formula	space group	functional	result
Al1 Fe2 In1 Rh2 Ti2	P$\bar{4}$m2	r2SCAN meta-GGA	Bader volume averaged over Ti sites 9.8 Å3; Bader volume averaged over Fe sites 14.7 Å3; Bader volume averaged over Rh sites 21.5 Å3; Bader volume averaged over In sites 16.6 Å3; Bader volume averaged over Al sites 7.1 Å3
As4 Hf1 Ni2 Pd2 Ti1 Zr1	Pm	r2SCAN meta-GGA	Bader volume averaged over Hf sites 13.4 Å3; Bader volume averaged over Zr sites 13.6 Å3; Bader volume averaged over Ti sites 10.4 Å3; Bader volume averaged over Ni sites 12.9 Å3; Bader volume averaged over Pd sites 18.5 Å3; Bader volume averaged over As sites 20.5 Å3
Ag7 Cu1 Zn4	P$\bar{1}$	r2SCAN meta-GGA	Bader volume averaged over Cu sites 13.2 Å3; Bader volume averaged over Ag sites 17.3 Å3; Bader volume averaged over Zn sites 13.4 Å3
C$_{10}$H$_{10}$Br$_{2}$CdN$_{2}$S$_{2}$	Fdd2	r²SCAN+rVV10	Bader volume averaged over N sites 13.0 Å3; Bader volume averaged over H sites 5.6 Å3; Bader volume averaged over Cd sites 19.8 Å3; Bader volume averaged over C sites 10.8 Å3; Bader volume averaged over S sites 30.6 Å3; Bader volume averaged over Br sites 41.8 Å3
C$_{9}$H$_{18}$O$_{5}$	P2$_{1}$	r²SCAN+rVV10	Bader volume averaged over C sites 7.0 Å3; Bader volume averaged over H sites 5.0 Å3; Bader volume averaged over O sites 14.7 Å3
NaSrI2Br	P21/m	r²SCAN+rVV10	Bader volume averaged over Na sites 10.2 Å3; Bader volume averaged over Sr sites 20.1 Å3; Bader volume averaged over I sites 56.1 Å3; Bader volume averaged over Br sites 45.0 Å3
Cs1 F6 Po1	R$\bar{3}$m	r2SCAN meta-GGA	Bader volume averaged over Cs sites 35.9 Å3; Bader volume averaged over Po sites 13.2 Å3; Bader volume averaged over F sites 18.6 Å3
Y5Ni2In	I4/mcm	r2SCAN meta-GGA	Bader volume averaged over Y sites 19.7 Å3; Bader volume averaged over Ni sites 27.9 Å3; Bader volume averaged over In sites 44.1 Å3